* Al2LaC2 (P-3m1, #164): MACE-MPA-0 (machine-learned potential) volume 14.1 Å³ per atom
* Mo11W (Immm, #71), neutral molybdenum vacancy (site 3 of 5), periodic cell with 24 atoms: DFT-r2SCAN density of states within about 0.4 eV of the Fermi level 0.644 states/eV per atom
* (001)-oriented PtRhSr4 surface (C2/c, #15), 5.6 Å thick film: DFT-PBEsol work function 2.40 eV
* In3S4 (I41/amd, #141), indium-site gallium (6-fold site), 1 of 12 replaced: DFT-HSE06 density of states within about 0.4 eV of the Fermi level 0.266 states/eV per atom
* (110)-oriented vanadium phosphide surface (I41md, #109), 13.3 Å thick film: DFT-PBEsol work function 4.23 eV
* Y2PdCu3Ga4 (P-4m2), neutral Ga vacancy (site 3 of 3), 30-atom cell, from the pure elements: MACE-MPA-0 (machine-learned potential) formation energy 1.77 eV
* MnBaN3, (100)-oriented slab, thickness: approx. 8 Å, indexing: ordered cell, substitution: Tc for outermost Mn: DFT-r2SCAN work function 3.80 eV
* LiSrBi (Pnma), neutral Bi vacancy, 24-atom cell: TPSS net spin moment of the cell 0.921 μB, largest spin moment on one atom 0.027 μB
* ZnMg3O4 (Imm2, #44): DFT-PBEsol volume 11.1 Å³ per atom
* FrNa2AsS4 (I-42m): r2SCANh theoretical widest gap near the Fermi level 3.186 eV, theoretical gap between filled and empty levels 3.186 eV
* Heusler AlCo2Ta: PBEsol+DMFT largest lasting moment of a d shell in the paramagnet 0.491 μB, largest instantaneous moment of a d shell 1.457 μB
* (001)-oriented PdYMg2 surface (Cmcm, #63), 4.1 Å thick film: DFT-PBEsol density of states within about 0.2 eV of the Fermi level 0.937 states/eV per atom
* Hg2CdTe3 (Pmm2, #25), tellurium-site selenium (site 2 of 4), 1 of 12 replaced: DFT-HSE06 theoretical widest gap near the Fermi level 0.381 eV, theoretical gap between filled and empty levels 0.381 eV
* (10-10)-oriented Au3Rh2Y3 surface (P-62m, #189), 12.3 Å thick film: HISS theoretical band gap 0.00 eV
* SnZrSSe3 (Pm, #6), nanosheet, 2-layer slab: r2SCAN+D3(BJ) (remark: doubtful) ionization energy 6.31 eV
* Pt2B (P63/mmc, #194): DFT-HSE06 density of states within about 0.4 eV of the Fermi level 0.390 states/eV per atom
* Na2Cu2ZrS4 (C2/m), (010) surface, 5.5 Å film: DFT-HSE06 ionization energy 4.46 eV
* (100)-oriented Ir2Fe surface (C2/m, #12), 14.0 Å thick film: DFT-r2SCAN (remark: not the ground state; doubtful) surface energy 2.80 J/m²
* (110)-oriented Cu3NiSc4 surface (P4/mmm, #123), 11.2 Å thick film: DFT-r2SCAN work function 3.51 eV
* Au2Nb3Ta (Imma, #74): DFT-r2SCAN formation energy -0.14 eV per atom
* Cu7Ag2 (Immm, #71): DFT-r2SCAN volume 12.8 Å³ per atom
* (100)-oriented orthorhombic vanadium pentoxide surface (Pmmn, #59), 7.1 Å thick film: DFT-r2SCAN mean distance to the nearest neighbour 1.662 Å, distance between the film's outermost nuclei 5.891 Å, shortest distance between two atoms 1.576 Å
* Sc10Sn3Sb3 (P-62m), neutral Sn vacancy, 32-atom cell, from the pure elements: r2SCAN+SOC (remark: doubtful: it includes the strain energy of another functional's geometry) formation energy 3.60 eV
* (010)-oriented Ba2CN2I2 surface (C2/m, #12), 7.1 Å thick film: HISS theoretical band gap 4.48 eV
* Bi2Sb2S3Te3 (Pm, #6): r2SCAN+D3(BJ) hole mass (harmonic mean over directions) 0.215 m_e
* Ba2Pd3In (R-3m), neutral In-on-Ba antisite, 24-atom cell: r2SCAN+SOC density of states within about 0.4 eV of the Fermi level 0.479 states/eV per atom
* Sn4RhCo5Sc4 (Pm, #6): PET-OMat-S (machine-learned potential) transverse speed of sound in a polycrystal 2.885 km/s, elastic Debye temperature 372.5 K
* orthorhombic silicon disulfide (Ibam, #72), sulfur-site iodine, 1 of 24 replaced: rVV10 net spin moment of the cell 1 μB, largest spin moment on one atom 0.129 μB
* MoTiC (R3m, #160), carbon-site nitrogen (site 2 of 2), 1 of 8 replaced: MS-B86bl density of states within about 0.4 eV of the Fermi level 0.695 states/eV per atom
* (100)-oriented Zr2N2O surface (C2/m, #12), 9.5 Å thick film: DFT (LDA) (remark: doubtful: it includes the strain energy of another functional's geometry) surface energy 1.21 J/m²
* TiWHf2O8 (Imm2, #44): DFT-r2SCAN (remark: doubtful) density of states within about 0.4 eV of the Fermi level 0.223 states/eV per atom, spin polarisation near the Fermi level 94.22 %
* (100)-oriented In3ZnBa surface (I4mm, #107), 9.4 Å thick film: DFT-HSE06 theoretical band gap 0.00 eV